Task: estimate the DFT (r2SCAN) result for Dy2MgTiO6 [No. 14] (remark: 4f levels left out).
Answer: calculated E_gap 3.8 eV

Q: What does DD-RSH-CAM with spin-orbit coupling give for PbSe (lead selenide) [No. 63]?
A: The calculated E_gap is 0.8 eV.
Measurements on PbSe (Fm-3m) find a band gap of 0.28 eV (300 K, direct).

Task: estimate the hybrid DFT (HSE06) result for Cu2AlBSe4 [No. 82].
Answer: calculated E_gap 2.6 eV

Q: What does DD-r2SCANH with spin-orbit coupling give for CaGe4O9 [No. 5]?
A: The calculated E_gap is 6.9 eV.

Q: What does hybrid DFT (HSE06) give for Mg2ZnO3 [No. 36]?
A: The calculated E_gap is 4.3 eV.

Task: estimate the hybrid DFT (HSE06) result for Sr3PbNiO6 [No. 167].
Answer: calculated E_gap 2.1 eV

Task: estimate the r2SCANh result for Ag18BiIn8Al9O36 [P-3m1].
Answer: calculated E_gap 1.8 eV

Q: What does hybrid DFT (HSE06) give for NaZn2GaTe4 [I-42m]?
A: The calculated E_gap is 1.9 eV.

Task: estimate the hybrid DFT (HSE06) result for AlGeTe [R-3m].
Answer: calculated E_gap 1.3 eV

Task: estimate the hybrid DFT (HSE06) result for Sb2OF8 [No. 13].
Answer: calculated E_gap 4.7 eV

Q: What does DFT (r2SCAN) give for Bi5PS6 [No. 12]?
A: The calculated E_gap is 0.6 eV.

Task: estimate the hybrid DFT (HSE06) result for MgCdPo2 [R3m].
Answer: calculated E_gap 0.9 eV

Q: What does DD-RSH-CAM with spin-orbit coupling give for PbMg8Hg3S12 [P1]?
A: The calculated E_gap is 2.7 eV.

Q: What does hybrid DFT (HSE06) give for Sb2TeSe2 [R3m]?
A: The calculated E_gap is 0.7 eV.

Task: estimate the hybrid DFT (HSE06) result for SiTeS [No. 14].
Answer: calculated E_gap 2.7 eV

Q: What does r2SCANh give for Cu7AuGa8O16 [C2/m]?
A: The calculated E_gap is 2.0 eV.

Task: estimate the DFT (r2SCAN) result for Mg2ZnWO6 [No. 146].
Answer: calculated E_gap 3.4 eV

Q: What does an optimally tuned hybrid with spin-orbit coupling give for wurtzite-stannite Cu2ZnGeS4 [Pmn21]?
A: The calculated E_gap is 2.0 eV.
Measurements on it find a band gap of 2.0 eV (orthorhombic).

Q: What does G0W0 with spin-orbit coupling give for Sr2AgScO4 [P4/mmm]?
A: The calculated E_gap is 3.4 eV.

Task: estimate the DFT (r2SCAN) result for LaCu4Al2 [No. 62].
Answer: calculated E_gap 0.0 eV

Task: estimate the HSEsol result for PbZn15Ti16O48 [No. 146].
Answer: calculated E_gap 3.0 eV

Task: estimate the DFT (r2SCAN) result for Li4Cu3Mn5O16 [No. 8].
Answer: calculated E_gap 0.0 eV

Task: estimate the r2SCAN+rVV10 result for In4GeSe4 [No. 205].
Answer: calculated E_gap 1.2 eV

Q: What does hybrid DFT (HSE06) give for Zr8Mo4SbO20(PO4)7 [P1]?
A: The calculated E_gap is 4.8 eV.